DFT results

formula & symmetry & case & method & remark & result \\
\hline
ZnSiN₂ (zinc silicon nitride) & R3m, rhombohedral & (11-20) face, film 7.6 angstroms in thickness & GGA-PBEsol & - & mean distance to the nearest neighbour 1.761 Å; distance between the film's outermost nuclei 6.836 Å; shortest distance between two atoms 1.639 Å \\
NiAgAl2 & R-3m & (11-20) surface, 7.0 Å film & GGA-PBEsol & - & mean distance to the nearest neighbour 2.493 Å; distance between the film's outermost nuclei 5.837 Å; shortest distance between two atoms 2.336 Å \\
(100) ordered Ga₀.₂Al₀.₈Sb surface & Imm2, orthorhombic & film 8.7 angstroms in thickness & r²SCAN & - & mean distance to the nearest neighbour 2.656 Å; distance between the film's outermost nuclei 7.129 Å; shortest distance between two atoms 2.632 Å \\
Pt4InSb & C2/m & (010) surface, 5.9 Å film & GGA-PBEsol & - & mean distance to the nearest neighbour 2.620 Å; distance between the film's outermost nuclei 4.522 Å; shortest distance between two atoms 2.596 Å \\
(001) MnFeAl₂Sn₂ surface & P-4m2, tetragonal & film 6.0 angstroms in thickness & GGA-PBEsol & - & mean distance to the nearest neighbour 2.579 Å; distance between the film's outermost nuclei 4.022 Å; shortest distance between two atoms 2.437 Å \\
(110) RuCoAl₂ surface & P4/mmm, tetragonal & film 10.3 angstroms in thickness & GGA-PBEsol & - & mean distance to the nearest neighbour 2.468 Å; distance between the film's outermost nuclei 8.304 Å; shortest distance between two atoms 2.388 Å \\
(001) ReSTe surface & F-43m, cubic & film 10.2 angstroms in thickness & GGA-PBE & - & mean distance to the nearest neighbour 2.475 Å; distance between the film's outermost nuclei 8.263 Å; shortest distance between two atoms 2.288 Å \\
(010) TaMo surface & Cmmm, orthorhombic & film 11.6 angstroms in thickness & GGA-PBE & - & mean distance to the nearest neighbour 2.746 Å; distance between the film's outermost nuclei 9.315 Å; shortest distance between two atoms 2.717 Å \\
(100) gamma''-Ni₃Nb surface & - & film 5.5 angstroms in thickness & GGA-PBE & - & mean distance to the nearest neighbour 2.508 Å; distance between the film's outermost nuclei 3.642 Å; shortest distance between two atoms 2.484 Å \\
(110) ordered Zr₀.₅Ti₀.₅Si₂ surface & F222, orthorhombic & film 6.4 angstroms in thickness & GGA-PBEsol & - & mean distance to the nearest neighbour 2.496 Å; distance between the film's outermost nuclei 5.615 Å; shortest distance between two atoms 2.431 Å \\
(100) In₂GaNAs₂ surface & Imm2, orthorhombic & film 3.8 angstroms in thickness & GGA-PBEsol & - & mean distance to the nearest neighbour 2.129 Å; distance between the film's outermost nuclei 3.000 Å; shortest distance between two atoms 1.838 Å \\
(110) TaTiRu₂ surface & P4/mmm, tetragonal & film 6.6 angstroms in thickness & GGA-PBE & - & mean distance to the nearest neighbour 2.655 Å; distance between the film's outermost nuclei 4.486 Å; shortest distance between two atoms 2.603 Å \\
Ta₂O₅ (tantala) & Pmmn, orthorhombic & (100) face, film 3.8 angstroms in thickness & GGA-PBEsol & - & mean distance to the nearest neighbour 1.884 Å; distance between the film's outermost nuclei 2.243 Å; shortest distance between two atoms 1.821 Å \\
(100) AlGa₂P₃ surface & Cmc2₁, orthorhombic & film 11.6 angstroms in thickness & GGA-PBE & - & mean distance to the nearest neighbour 2.352 Å; distance between the film's outermost nuclei 10.04 Å; shortest distance between two atoms 2.315 Å \\
(100) ordered W₀.₅Mo₀.₅C surface & Imm2, orthorhombic & film 5.8 angstroms in thickness & GGA-PBE & - & mean distance to the nearest neighbour 2.095 Å; distance between the film's outermost nuclei 4.176 Å; shortest distance between two atoms 2.035 Å \\
(100) KAgTe surface & P4/nmm, tetragonal & film 9.4 angstroms in thickness & GGA-PBEsol & - & mean distance to the nearest neighbour 2.942 Å; distance between the film's outermost nuclei 7.349 Å; shortest distance between two atoms 2.737 Å \\
HfTiO4 & P21 & (100) surface, 9.9 Å film & GGA-PBE & - & mean distance to the nearest neighbour 1.949 Å; distance between the film's outermost nuclei 9.173 Å; shortest distance between two atoms 1.786 Å \\
BiSbS3 & C2/m & sheet, 2 layers & PBE+D3(BJ) & - & mean distance to the nearest neighbour 2.560 Å; height between the outermost atoms 15.34 Å; mean spacing of the layers 8.866 Å \\
(010) BiSb₃S₂Te₄ surface & Cm, monoclinic & film 4.2 angstroms in thickness & GGA-PBE & - & mean distance to the nearest neighbour 2.655 Å; distance between the film's outermost nuclei 4.978 Å; shortest distance between two atoms 2.439 Å \\
(001) rock-salt zinc oxide surface & - & film 8.5 angstroms in thickness & GGA-PBEsol & - & mean distance to the nearest neighbour 2.121 Å; distance between the film's outermost nuclei 6.442 Å; shortest distance between two atoms 2.107 Å \\
(100) YSc₂InN₄ surface & I4/mmm, tetragonal & film 11.6 angstroms in thickness & r²SCAN & - & mean distance to the nearest neighbour 2.261 Å; distance between the film's outermost nuclei 9.493 Å; shortest distance between two atoms 2.188 Å \\
RuIn3 & P42/mnm & (001) surface, 11.1 Å film & GGA-PBE & - & mean distance to the nearest neighbour 2.702 Å; distance between the film's outermost nuclei 10.74 Å; shortest distance between two atoms 2.660 Å \\
(0001) trigonal tellurium surface & - & film 13.9 angstroms in thickness & DFT-LDA & doubtful & mean distance to the nearest neighbour 2.826 Å; distance between the film's outermost nuclei 11.21 Å; shortest distance between two atoms 2.761 Å \\
(10-10) NaLi₆Sc surface & R-3m, rhombohedral & film 4.3 angstroms in thickness & GGA-PBEsol & - & mean distance to the nearest neighbour 2.912 Å; distance between the film's outermost nuclei 5.585 Å; shortest distance between two atoms 2.754 Å \\
WSTe & R3m, rhombohedral & atomically thin sheet, 1L nanosheet & r2SCAN+D3(BJ) & - & mean distance to the nearest neighbour 2.523 Å; height between the outermost atoms 3.370 Å; lattice constant a 3.349 Å \\
(100) ordered Ga₀.₅Al₀.₅P surface & P-4m2, tetragonal & film 17.5 angstroms in thickness & GGA-PBE & - & mean distance to the nearest neighbour 2.367 Å; distance between the film's outermost nuclei 15.98 Å; shortest distance between two atoms 2.329 Å \\
wurtzite CdTe & P63mc & (11-20) surface, 7.0 Å film & GGA-PBE & - & mean distance to the nearest neighbour 2.808 Å; distance between the film's outermost nuclei 5.017 Å; shortest distance between two atoms 2.786 Å \\
rutile CrO2 & P42/mnm & (100) surface, 4.4 Å film & GGA-PBEsol & - & mean distance to the nearest neighbour 1.781 Å; distance between the film's outermost nuclei 3.868 Å; shortest distance between two atoms 1.775 Å \\
TaTe₄ (tantalum tetratelluride) & P4/mcc, tetragonal & (100) face, film 13.2 angstroms in thickness & GGA-PBE & - & mean distance to the nearest neighbour 2.901 Å; distance between the film's outermost nuclei 10.89 Å; shortest distance between two atoms 2.867 Å \\
(11-20) LiNbO3-type lithium tantalate surface & - & film 10.3 angstroms in thickness & GGA-PBEsol & - & mean distance to the nearest neighbour 1.897 Å; distance between the film's outermost nuclei 9.694 Å; shortest distance between two atoms 1.795 Å \\
InGaAsSb & R3m & (11-20) surface, 6.6 Å film & GGA-PBE & - & mean distance to the nearest neighbour 2.579 Å; distance between the film's outermost nuclei 4.932 Å; shortest distance between two atoms 2.451 Å \\
(110) RuIrNiCu surface & Pmm2, orthorhombic & film 6.5 angstroms in thickness & GGA-PBE & - & mean distance to the nearest neighbour 2.548 Å; distance between the film's outermost nuclei 4.462 Å; shortest distance between two atoms 2.526 Å \\